Calculated properties

Calculations on the (11-20) surface of Ni$_{2}$Co$_{3}$Y (P6/mmm, no. 191) with r²SCAN yield a vacuum work function of 3.9 eV. With r²SCAN, we obtain for HgZr (P4/mmm, no. 123) an elastic shear modulus of 49 GPa and a Young's modulus (Y) of 129 GPa. With r²SCAN, we obtain for CuCoZr (Cmcm, no. 63) a volume of 14 Å³/atom. With G0W0 from r²SCAN (with r²SCAN's spin-orbit coupling added), we obtain for PbGe$_{2}$I$_{6}$ (R-3m, no. 166) a theoretical lowest direct G₀W₀ quasiparticle gap including SOC of 2.69 eV and a theoretical ΔE$_{g}$ (direct minus fundamental, SOC-corrected G0W0) of 0.00 eV. Calculations on SnFeNaO$_{4}$ (Pmc2$_{1}$, no. 26) with HSE yield a theoretical bandgap energy of 2.9 eV. With DD-r²SCANH with spin-orbit coupling, we obtain for In$_{2}$GeSe (I-42d, no. 122) a difference between the lowest direct and fundamental band gaps (E$_{dir}$ − E$_{g}$) in DD-r2SCANH of 0.00 eV. With the study of doping limits (r²SCAN+rVV10, against HSE06's band edges), we obtain for AlNaTe$_{2}$ (I4/mcm, no. 140) an n-type doping limit (E$_{CBM}$ − E$_{F}$) of 0.61 eV, a p-type pinning energy relative to the VBM of -0.32 eV and a max(n-type doping limit below CBM, p-type doping limit above VBM) of 0.61 eV. With HSE06, on the structure from r²SCAN+U, of the electrons alone, at long wavelengths, we obtain for murdochite-type MnNi$_{6}$O$_{8}$ a refractive index anisotropy (Δn) of 0.000 and a real part of the refractive index of 2.237.